Simulation summary

Ru(CO)4 adsorbed on Al-terminated RuAl(100) precovered with 5.6 CH3 per nm², 1.07 nm² cell by rev-vdW-DF2 (remark: the layer rearranges into a higher form than its reference, and a lower one may exist) → d_max(C-O) within the adsorbate 1.31 Å